DFT results

r²SCAN+rVV10 run on α-PbO2-type TiO2 with 2 Lu substituted for Ti and 1 O vacancy per 8 formula units, most stable configuration found, fully relaxed cell, P1 symmetry (remark: not checked against measurements; the α-PbO2-type cell is probably only metastable; the α-PbO2-type cell may be better seen as another phase, as it has trigonal-prismatic sites; the α-PbO2-type cell is partly reconstructed; the α-PbO2-type cell's phonons weren't tested) finished: largest deviation of an atom from its ideal position = 1.32 Å